r2SCAN meta-GGA run on AcMgOsO6 (P312, no. 149) finished: net magnetic moment μ = 0.00 Bohr magnetons per atom
r2SCAN+rVV10 run on FrLiMnSe2 (I-4m2, no. 119) finished: net magnetic moment μ = 0.00 Bohr magnetons per atom